Computed values

Compound; Functional; Remark; Result
orthorhombic VB(010) deposited on cubic InSb(100); r²SCAN+rVV10; this method failed a lab check: work of separation; ideal work of separation 2.92 J m-2
tetragonal MnPt(001) deposited on tetragonal BaCu₂O₂(001); r²SCAN+rVV10; this method failed a lab check: work of separation; ideal work of separation 1.52 J m-2
B-type pentoxide-type Ta₂O₅(100)–Pb(001) interface; r²SCAN+rVV10; this method failed a lab check: a work of adhesion's change between two substrates; "ideal work of separation 0.41 J m-2; adhesion work (no more than twice the surface energy of the metal) 0.41 J m-2; θc 97 degrees"
cubic ZnAl₂O₄(110) deposited on cubic BP(110); r²SCAN+rVV10; -; "ideal work of separation 1.79 J m-2; shortest interatomic distance across the interface 1.45 Å; interfacial dipole -1.19 eV"
tetragonal PrSF(001) deposited on tetragonal AlInAs₂(100) [zincblende (110)]; r²SCAN+rVV10; -; "ideal work of separation 0.95 J m-2; shortest interatomic distance across the interface 2.37 Å; interfacial dipole -0.73 eV"
rhombohedral PdCoO₂(011̄2) deposited on monoclinic V₂Se₉(110); r²SCAN+rVV10; this method failed a lab check: work of separation; ideal work of separation 0.95 J m-2
Im-3m Ta(110) on Fm-3m CoSi2(111); r²SCAN+rVV10; -; "ideal work of separation 4.38 J m-2; shortest interatomic distance across the interface 2.44 Å; work function of the film minus that of the substrate -0.25 eV"
rhombohedral LiPb(101̄1) deposited on cubic NbRh₃(100); r²SCAN+rVV10; -; "ideal work of separation 2.86 J m-2; shortest interatomic distance across the interface 2.69 Å; work function of the film minus that of the substrate -0.56 eV"
cubic ZrN(100) deposited on hexagonal Al₄SiC₄(101̄0); r²SCAN+rVV10; this method failed a lab check: work of separation; ideal work of separation 2.08 J m-2
cubic V₃Sn(100) deposited on cubic TiW(100) [bcc (100)]; r²SCAN+rVV10; -; "ideal work of separation 4.14 J m-2; shortest interatomic distance across the interface 2.50 Å; work function of the film minus that of the substrate -0.10 eV"
P213 PtAl(100) on P21/c Pd7Se2(10-1); r²SCAN+rVV10; -; "ideal work of separation 2.86 J m-2; shortest interatomic distance across the interface 2.43 Å; work function of the film minus that of the substrate -0.49 eV"
Fd-3m SrPd2(110) on Fd-3m TiW(110) [bcc (110)]; r²SCAN+rVV10; -; "ideal work of separation 3.41 J m-2; shortest interatomic distance across the interface 2.38 Å; work function of the film minus that of the substrate -0.78 eV"
P63/mmc Ta3AlC2(0001) on Fd-3m HfW2(111); r²SCAN+rVV10; -; "ideal work of separation 6.74 J m-2; shortest interatomic distance across the interface 2.82 Å; work function of the film minus that of the substrate -0.03 eV"
TiSi₂(111) (C49 type)–TiAl(101) interface; r²SCAN+rVV10; this method failed its lab check; "ideal work of separation 3.22 J m-2; adhesion work (no more than twice the surface energy of the metal) 3.22 J m-2; θc 55 degrees"
cubic YB₁₂(100) deposited on orthorhombic BiGaO₃(001); r²SCAN+rVV10; this method failed a lab check: work of separation; ideal work of separation 1.94 J m-2
cubic Cu₃Au(111) deposited on hexagonal Zn(0001); r²SCAN+rVV10; -; "ideal work of separation 2.44 J m-2; shortest interatomic distance across the interface 2.60 Å; work function of the film minus that of the substrate 0.80 eV"